DFT results

When Ba4Tl3InP4 (space group Cm, no. 8) is calculated with optPBE-vdW, the formation energy is -0.7 eV/atom. We ran DFT-PBEsol on TiVGe (space group Pmmn, no. 59) and found that its formation energy is -0.6 eV/atom. When LaBrI2 (space group P21/m, no. 11) is calculated with SCAN+rVV10, the formation energy is -2.2 eV/atom. When LiCu3TiS4 (space group P-43m) is calculated with PET-MAD-S 1.6 (machine-learned potential), the formation energy is -1.0 eV/atom. We ran HSE06+D3(BJ) on CuAu-ordered CuAlSe2 (remark: doubtful: it includes the strain energy of another functional's geometry) and found that its formation energy is -0.6 eV/atom. We ran DFT-PBEsol on KTlGeCl5Br (space group Imm2, no. 44) and found that its formation energy is -1.2 eV/atom. We ran DFT-PBEsol on Bi2Sn2O7 (space group C2/m, no. 12) and found that its formation energy is -1.4 eV/atom. When CsRb2InBr3Cl (space group Pm, no. 6) is calculated with r2SCAN+rVV10, the formation energy is -1.8 eV/atom. We ran PET-MAD-S 1.6 (machine-learned potential) on ScLa2Y (space group I-4m2, no. 119) and found that its formation energy is 0.1 eV/atom. We ran PET-OMat-S (machine-learned potential) on TiPtNi2 (space group P4/mmm, no. 123) and found that its formation energy is -0.7 eV/atom. When LiGaSe2 (space group I-42d) is calculated with SevenNet-l3i5+D3(BJ) (machine-learned potential), the formation energy is -0.9 eV/atom. We ran DFT-PBEsol on B3AlNSb3 (space group R3m) and found that its formation energy is 0.6 eV/atom. We ran MS-PBEl on Sn2Si2CGe3 (space group Amm2) (remark: doubtful: it includes the strain energy of another functional's geometry) and found that its formation energy is 0.4 eV/atom. When Ni6SiGa (space group P4/mmm, no. 123) is calculated with optB86b-vdW, the formation energy is -0.4 eV/atom. We ran DFT (r2SCAN) on TaNiCo (space group P63/mmc, no. 194) and found that its formation energy is -0.1 eV/atom. We ran DFT-PBEsol on Pb5Sn3 (space group R3m, no. 160) and found that its formation energy is 0.2 eV/atom. We ran TM on Cs2CuPbF6 (space group Fm-3m, no. 225) and found that its formation energy is -2.4 eV/atom. When LiPtH (space group P4/mmm, no. 123) is calculated with r2SCAN+SOC, the formation energy is -0.4 eV/atom. When Sn2SeTe (space group Pmmn, no. 59) is calculated with PET-OMAD-S (machine-learned potential), the formation energy is -0.4 eV/atom. When Ag4InSn3Sb4 (space group Pm, no. 6) is calculated with AM05, the formation energy is 0.0 eV/atom. When TaRhNi (space group P63/mmc, no. 194) is calculated with DFT (r2SCAN), the formation energy is -0.4 eV/atom. We ran r2SCAN+D3(BJ) on CaO4Br2 (space group Ccce) and found that its formation energy is -0.9 eV/atom. We ran r2SCAN-L on BeMgCd2TeSe3 (space group Cm, no. 8) and found that its formation energy is -0.8 eV/atom. We ran DFT (LDA) on La4AsTe3 (space group Cmmm, no. 65) and found that its formation energy is -1.6 eV/atom.